Relaxed structures from a DFT study of Li on Ga's site next to interstitial Li in GaN (P63mc)

They can include metastable forms, forms that only their symmetry keeps from distorting, and reference structures, such as a clean host or a free molecule. Many lattices were held, and may come from another functional. Learned potentials proposed many of the starting structures, and made any amorphous part.

A supercell with the defect (77 Ga, 2 Li and 78 N atoms, charge +1, net moment 2 μB), relaxed in HSE06:
157
Lattice="11.1438 -2.7574 5.1846 -1.592 -8.2721 10.3692 6.3679 -5.5148 -10.3692" pbc="T T T"
N 7.967 -6.437 -8.416
Ga 6.374 -7.35 -7.78
N 9.559 -7.357 -5.808
N 12.74 -7.351 -5.822
N 6.382 -7.348 -5.829
N 4.781 -4.593 -5.825
Ga 6.356 -9.184 -5.212
Ga 9.562 -9.186 -5.157
Ga 4.8 -6.428 -5.186
Ga 7.967 -6.433 -5.182
Ga 11.151 -6.433 -5.183
N 6.336 -9.18 -3.255
N 9.546 -9.195 -3.16
N 12.753 -9.188 -3.232
N 15.933 -9.189 -3.24
N 4.776 -6.431 -3.232
N 7.956 -6.427 -3.23
N 11.156 -6.423 -3.231
N 3.183 -3.679 -3.231
N 6.366 -3.675 -3.23
Ga 7.902 -10.144 -2.731
Ga 4.759 -10.113 -2.601
Ga 11.198 -10.133 -2.573
Ga 14.35 -10.112 -2.605
Ga 15.923 -7.353 -2.594
Ga 6.368 -7.346 -2.592
Ga 9.558 -7.295 -2.572
Ga 12.744 -7.349 -2.592
Ga 4.777 -4.592 -2.591
Ga 7.954 -4.589 -2.582
Li 9.445 -9.253 -1.012
N 7.731 -10.242 -0.742
N 14.378 -10.124 -0.653
N 11.154 -4.548 -0.652
N 6.357 -12.884 -0.643
N 4.76 -10.113 -0.644
N 11.169 -10.093 -0.621
N 12.739 -7.352 -0.635
N 3.185 -7.348 -0.644
N 6.374 -7.346 -0.637
N 9.578 -7.341 -0.621
N 4.776 -4.592 -0.638
N 7.957 -4.595 -0.631
N 3.189 -1.838 -0.637
Ga 12.803 -9.224 -0.053
Ga 11.149 -6.363 -0.053
Ga 4.771 -11.952 -0.001
Ga 7.961 -12.016 0.018
Ga 14.33 -11.96 -0.007
Ga 11.146 -11.909 -0.004
Ga 6.311 -9.155 0.019
Ga 4.779 -6.423 0
Ga 7.996 -6.449 -0.004
Ga 14.333 -6.433 0
Ga 3.189 -3.675 0.003
Ga 6.369 -3.678 0.003
Ga 1.593 -0.938 0
Li 10.551 -8.613 0.642
N 14.319 -11.946 1.949
N 3.184 -9.189 1.95
N 12.719 -9.191 1.929
N 11.135 -6.455 1.929
N 9.549 -14.706 1.958
N 7.961 -11.952 1.957
N 11.146 -11.968 1.959
N 4.78 -11.947 1.952
N 6.365 -9.186 1.957
N 1.596 -6.428 1.963
N 4.775 -6.431 1.955
N 7.945 -6.421 1.959
N 3.184 -3.676 1.958
N 6.359 -3.673 1.958
N 9.553 -3.683 1.952
N 9.555 -9.191 2.233
Ga 6.36 -12.877 2.596
Ga 9.554 -12.877 2.601
Ga 12.741 -12.887 2.588
Ga 11.214 -10.184 2.646
Ga 4.765 -10.113 2.596
Ga 7.905 -10.141 2.625
Ga 14.332 -10.108 2.585
Ga 3.189 -7.354 2.592
Ga 12.741 -7.352 2.59
Ga 6.361 -7.343 2.601
Ga 9.522 -7.258 2.646
Ga 1.6 -4.591 2.605
Ga 4.773 -4.593 2.601
Ga 7.95 -4.579 2.591
Ga 11.146 -4.6 2.583
Ga 3.188 -1.842 2.601
Ga 6.367 -1.837 2.594
N 14.33 -15.627 4.543
N 6.369 -12.869 4.545
N 12.735 -12.871 4.543
N 1.597 -10.109 4.546
N 4.778 -10.11 4.546
N 3.192 -7.357 4.542
N 12.737 -7.352 4.544
N 7.962 -4.595 4.546
N 11.145 -4.605 4.538
N 9.551 -12.866 4.551
N 7.949 -10.115 4.566
N 11.153 -10.114 4.575
N 6.367 -7.353 4.55
N 9.551 -7.346 4.575
N 1.601 -4.591 4.568
N 4.775 -4.592 4.562
Ga 12.74 -14.71 5.185
Ga 7.956 -11.958 5.196
Ga 11.146 -11.965 5.196
Ga 4.778 -11.947 5.187
Ga 14.313 -11.942 5.184
Ga 3.187 -9.193 5.187
Ga 6.357 -9.187 5.198
Ga 9.546 -9.197 5.193
Ga 12.75 -9.181 5.199
Ga 1.597 -6.447 5.158
Ga 4.776 -6.434 5.188
Ga 7.945 -6.425 5.198
Ga 11.157 -6.433 5.199
Ga 6.373 -3.672 5.184
Ga 9.556 -3.678 5.178
N 12.742 -14.705 7.138
N 7.956 -11.948 7.143
N 11.152 -11.946 7.139
N 3.184 -9.193 7.14
N 6.366 -9.192 7.145
N 9.551 -9.194 7.138
N 1.586 -6.468 7.115
N 4.778 -6.441 7.139
N 7.959 -6.437 7.143
N 11.149 -6.436 7.148
Ga 9.556 -12.85 7.768
Ga 12.74 -12.869 7.779
Ga 1.596 -10.113 7.778
Ga 4.775 -10.112 7.782
Ga 7.957 -10.11 7.781
Ga 11.145 -10.108 7.773
Ga -0.01 -7.369 7.77
Ga 3.19 -7.358 7.778
Ga 6.369 -7.358 7.788
Ga 9.551 -7.357 7.773
N 4.777 -10.111 9.734
N 7.959 -10.104 9.732
N 11.146 -10.105 9.723
N 3.192 -7.351 9.733
N 6.366 -7.353 9.737
N 9.552 -7.359 9.724
Ga 7.951 -11.938 10.366
Ga 11.158 -11.935 10.365
Ga 3.192 -9.195 10.372
Ga 6.366 -9.188 10.368
Ga 9.552 -9.194 10.365
N 11.144 -11.96 12.319
N 6.37 -9.201 12.323
N 9.552 -9.193 12.321
Ga 7.961 -10.116 12.958
